First-principles data

When Ni₂AuIn₄Ga in #166 is calculated with DFT (r2SCAN), the density is 9.29 g/cm³, the energy above competing phases is 60 meV/atom, the cohesive energy is 3.38 eV/atom and the states at Fermi level is 0.30 per eV per atom.